r2SCAN gives Nb$_{7}$W$_{6}$O$_{30}$ (P3) a density of states within about 0.4 eV of the Fermi level of 0.361 states/eV per atom. HISS+SOC predicts that Nb$_{2}$InSn$_{3}$ (Fdd2) has a density of states within about 0.4 eV of the Fermi level of 0.350 states/eV per atom.